C₁₇H₁₉IN₂O [P-1, No. 2] / r2SCAN+rVV10 / computed least direct gap: 2.33 eV / computed band gap with spin-orbit coupling: 2.29 eV
LaRh₄O₈ [R-3m, No. 166] / DFT-r2SCAN / formation energy: -1.42 eV per atom